We ran RPBE//rev-vdW-DF2 on the reaction SiH3CH3* → SiH2CH3* + H* on Si-terminated tetragonal MoSi2(112) precovered with 3.6 (Cp) per nm² (in-plane cell area 1.65 nm²) (remark: the layer rearranges into a higher form than its reference, and a lower one may exist; the search may have missed a lower arrangement of the layer; the reactant is unbound in this method, so this means little) and found that its ETS − EIS, with the adsorbed reactant as initial state is 1.64 eV.